Computed values

| compound | space group | case | method | result |
|---|---|---|---|---|
| GaIn5Se6 | - | 2D sheet, isotropic in-plane strain of +1.5% | r2SCAN meta-GGA | mean distance to the nearest neighbour 2.615 Å; height between the outermost atoms 5.345 Å; shortest distance from Se to its first shell of neighbours 2.479 Å; longest distance from Se to its first shell of neighbours 2.688 Å |
| BiSnSbTe4 | - | 2D sheet, isotropic in-plane strain of -1.5% | DFT (PBE) | mean distance to the nearest neighbour 3.088 Å; height between the outermost atoms 11.38 Å; shortest distance from Bi to its first shell of neighbours 3.060 Å; longest distance from Bi to its first shell of neighbours 3.284 Å |
| Bi2LiAgO6 | No. 146 | same cell size and shape as NaLiBi2O6 | DFT (PBEsol) | mean distance to the nearest neighbour 2.103 Å; mean distance from the Ag site to its 6 nearest neighbours 2.453 Å |
| AuIrLa2Si2 | No. 44 | uniaxially strained by +3% along [100], zero transverse strain | DFT (PBEsol) | mean distance to the nearest neighbour 2.660 Å; shortest distance from Au to its first shell of neighbours 2.501 Å; longest distance from Au to its first shell of neighbours 2.515 Å |
| NiPt7Ge4Si4 | No. 6 | +1.5% equibiaxial strain in (001), other strain components zero | DFT (PBE) | mean distance to the nearest neighbour 2.452 Å; shortest distance from Ge to its first shell of neighbours 2.507 Å; longest distance from Ge to its first shell of neighbours 3.045 Å |
| Co2Cu3Al3 | P-6m2 | on the lattice of Ir2Cu3Al3 | DFT (PBE) | mean distance to the nearest neighbour 2.463 Å; mean distance from the Co site to its 11 nearest neighbours 2.634 Å |
| SnO2 | Pbcn | on the lattice of TiO2 | DFT (PBE) | mean distance to the nearest neighbour 1.960 Å; mean distance from the Sn site to its 6 nearest neighbours 2.007 Å |
| InCuAsCl | No. 24 | +2% equibiaxial strain in (100), other strain components zero | DFT (PBEsol) | mean distance to the nearest neighbour 2.434 Å; shortest distance from Cu to its first shell of neighbours 2.339 Å; longest distance from Cu to its first shell of neighbours 2.468 Å |